Computed values

InCl, nanosheet, in the InBr lattice | HSE06@PBE | calculated E$_g$: 3.6 eV
Li$_5$Mg$_7$Fe$_4$ (R3m, rhombohedral) | DFT (PBE) | net magnetic moment μ: 0.3 Bohr magnetons per atom
Al$_2$PAs (Cm, monoclinic) | rSCAN | calculated E$_g$: 1.8 eV
BiFePbO$_5$ (C2/m, monoclinic) | PBE+U | max. atomic spin moment m$_s$: 4.170 μ_B